Simulation summary

Calculations on Cu on the Zr site (CuZr) in HfZrO₄ (HZO) (Cmmm) with hybrid DFT (HSE06) yield a distance from the Cu atom to its nearest neighbour, O (charge +3) of 1.84 Å, a displacement of the Cu atom from the lattice site (charge +3) of 0.38 Å, a distance from the Cu atom to its nearest neighbour, O (charge +2) of 1.86 Å, a displacement of the Cu atom from the lattice site (charge +2) of 0.37 Å, a distance from the Cu atom to its nearest neighbour, O (charge 0) of 1.95 Å and a displacement of the Cu atom from the lattice site (charge 0) of 0.11 Å.

With r2SCAN+rVV10, we obtain for a Cu interstitial defect (Cuᵢ) in alpha-molybdenum(VI) oxide a distance from the Cu atom to its nearest neighbour, O (charge +3) of 1.81 Å, a distance from the Cu atom to its nearest neighbour, O (charge +2) of 1.89 Å, a distance from the Cu atom to its nearest neighbour, O (charge +1) of 1.90 Å and a distance from the Cu atom to its nearest neighbour, O (charge 0) of 1.84 Å.

Calculations on Cu on the Ti site (CuTi) in tetragonal BTO with hybrid DFT (HSE06) (remark: the perfect host is probably unstable at 0 K) yield a distance from the Cu atom to its nearest neighbour, O (charge +1) of 1.91 Å and a displacement of the Cu atom from the lattice site (charge +1) of 0.46 Å.